formula & symmetry & system & method & result \\
\hline
GaInS$_{2}$Se & Cm & +0.75% biaxial strain in the (001) plane & DFT (LDA) & calculated smallest direct gap 0.322 eV \\
RbO$_{2}$Cl & Cmcm & - & r²SCAN+D4 & minimum optical phonon frequency ω$_{min}$ at the Γ point (imaginary modes negative) 26.53 cm-1; mean electronic dielectric constant ε$_{∞}$ 2.485; n$_{avg}$ (long-wavelength limit, mean over directions) 1.576 \\